First-principles data

| Compound | Symmetry | System | Theory | d_min(Cl-W) [Å] | d_min(Cl-C) [Å] | Cl distance to the closest unrelaxed W site (occupied sites only) [Å] | Separation between the chlorine atom and the closest vacant carbon lattice site [Å] |
|---|---|---|---|---|---|---|---|
| W2C (ditungsten carbide) | P-31m, no. 162 | chlorine trapped by the carbon vacancy, most favorable of the nonequivalent C sites, Cl surrounded by 6 W and 7 C atoms | r²SCAN | 2.39 | 2.82 | 1.89 | 1.9 |